DFT results

At the RPBE//r2SCAN+rVV10 level, the reaction O-SiH3* + OH → O-SiH2* + H2O (hydrogen abstraction by a radical; following O-H* + SiH3(NiPr2) → O-SiH3* + HNiPr2; the grafted Si is bonded to one O of the surface) on α-cristobalite SiO2(101) with 4.9 single silanols per nm² (1.63 nm² cell) (remark: not checked against measurements; no saddle was found) shows an overall activation energy (maximum energy increase from any state to any later state, including desorption) of 0.27 eV.